NbO(PO4) (niobium oxide phosphate) (space group P4/n) by r2SCAN → calculated change in the smallest direct energy gap per unit volumetric strain -0.80 eV, incompressibility K 57.1 GPa
HfFe2Ge (space group Fm-3m) by r2SCAN → calculated change in the smallest direct energy gap per unit volumetric strain 0.92 eV, volume scaling exponent of the magnetic moment 61.6, incompressibility K 149 GPa